First-principles data

When the removal of one surface atom as Si(g) on O/4H-SiC(11-20) at 7.5 O per nm², starting from the bare surface (periodic surface cell, 1.07 nm² in area) is calculated with HSE06//r2SCAN+rVV10 (remark: not checked against measurements; a rebuilt layer, which a real surface needn't reach; an upper bound), the energy cost of removal at the easiest site found, with any ligands abstracted from the surface is 9.23 eV.
When the removal of one surface atom as SiCl4(g) on Cl-covered Si(111) at 7.8 Cl atoms/nm², starting from the clean (2×2) reconstruction with adatoms and rest atoms (periodic surface cell, 1.53 nm² in area) is calculated with HSE06//r2SCAN+rVV10 (remark: not checked against measurements; a rebuilt layer, which a real surface needn't reach; an upper bound), the energy cost of removal at the easiest site found, with any ligands abstracted from the surface is 3.11 eV.